Computed values

We ran rev-vdW-DF2 on an ordered monolayer of the sulfonic acid C12H26O3S (R-SO3H → RSO3* + ½ H2, R = dodecyl) on clean Ni(111) (packing density 4.81 molecules/nm², 1 per supercell) (remark: this kind of calculation missed its lab check; such changes were mostly too negative) and found that its change in work function on coating is -0.51 eV.
When a Zn atom (bonded to 4 O at 1.87 to 2.27 Å) in amorphous Ga-Zn oxide (Ga:Zn = 1:5) (defect-free, quenched sample 7) is calculated with r2SCAN with semicore states (remark: such values missed their lab check; a learned potential made the glass), the quadrupole coupling C_Q of ⁶⁷Zn is 40.2 MHz.
When the product complex of the gas-phase ligand exchange Hf(N(CH3)2)4 + AlI3 → Hf(N(CH3)2)3I + Al(N(CH3)2)I2 (S = 0) is calculated with ωB97X-D3(BJ), the Al-N distance (bond that the reaction forms) is 1.89 Å and the Al-N Mayer bond order (bond that the reaction forms) is 0.76.
We ran harmonic transition-state theory on r2SCAN+rVV10//rev-vdW-DF2 on the reaction SiH4* → SiH3* + H* on Co/Si-terminated CoSi(100) precovered with 3.2 Me-amd per nm² (1.56 nm² cell, Me-amd: N,N'-dimethylacetamidinate) (remark: the same calculation in rev-vdW-DF2 missed its lab check on clean surfaces' barriers; it may split as it lands; the layer has a lower arrangement that the search missed; the slab's lower magnetic state isn't used) and found that its log10 of the forward rate constant in s⁻¹ (200 °C) is 9.5, its log10 of the forward rate constant in s⁻¹ (300 °C) is 10.2 and its log10 of the forward rate constant in s⁻¹ (400 °C) is 10.7.
When an O atom (bonded to 2 In, 1 Ga and 1 Zn; 2.67 Å from the defect) at interstitial H (charge -1; as a hydroxyl; nearest metals Ga at 2.1 Å, Ga at 2.3 Å, In at 2.4 Å, Zn at 2.7 Å and Zn at 3.2 Å) in amorphous oxide with a metal composition of In:Ga:Zn = 2:3:1 is calculated with DFT-r2SCAN (remark: such values missed their lab check; a learned potential made the glass; the structure isn't a minimum in HSE06; metals trap two of the electrons, and in HSE06 such forms are almost never as stable as charge +1), the quadrupole coupling C_Q of ¹⁷O is 3.43 MHz and the field-gradient asymmetry η is 0.63.
When anatase TiO2 with 1 Lu for Ti and 1 F for O in 16 formula units (lowest arrangement found, stress-free, space group Pm, the ideal anatase cell's axes a ≤ b) is calculated with PBEsol on r2SCAN+rVV10 geometries (remark: not checked against measurements), the mean Born effective charge of Ti along a is 6.30 e, the mean Born effective charge of Ti along b is 6.46 e, the mean Born effective charge of Ti along c is 5.60 e, the mean Born effective charge of Lu along a is 3.70 e, the mean Born effective charge of Lu along b is 4.44 e and the mean Born effective charge of Lu along c is 4.13 e.
We ran B2GP-PLYP-D3(BJ)//ωB97X-D3(BJ) on the gas-phase dissociation PH(NEtMe)2 → P(NEtMe)2 + H (remark: not checked against measurements) and found that its bond dissociation energy at 0 K is 3.15 eV.
We ran DD-r2SCAN on the Mg–vacancy complex (Mg_{In}–V_{In}) in bixbyite In2O3 (Ia-3) (at In sites with 6 O neighbors (average 2.18 Å) and 6 O neighbors (average 2.19 Å), spin moment 3 μB in the +1 charge state and 2 μB in the 0 charge state) (remark: the same atoms are lower as another defect; such values missed their lab check) and found that its vertical emission energy if radiative (electron capture at charge +1) is 1.05 eV and its vertical photoionization energy (electron release from charge 0) is 3.17 eV.